According to DFT (PBEsol), Sn diffusion along the Cu(111)/Ti-terminated TiN(111) coincidence interface (4:3 heterointerface supercell, azimuthal angle 30°, misfit strain of -2.4% and -2.4% accommodated in TiN) (remark: the same calculation in r2SCAN missed its lab check; an idealized interface) has a ΔE<sub>sub</sub> of Sn relative to the most stable Sn state there of 0.00 eV and a relative energy of the substitutional Sn–vacancy pair on Cu sites, referenced to the most stable Sn state there of 0.49 eV. At the r2SCAN meta-GGA level, Sn diffusion along the coincidence interface between Cu (111) and the Al-terminated (0001) face of α-Al<sub>2</sub>O<sub>3</sub> (13:4 heterointerface supercell, azimuthal angle 13.9°, misfit strain of -4.2% and -4.2% accommodated in Al<sub>2</sub>O<sub>3</sub>) (remark: this method missed its lab check; an idealized interface; the cell's two interfaces act on each other across the thin layer) shows a ΔE<sub>sub</sub> of Sn relative to the most stable Sn state there of 0.26 eV.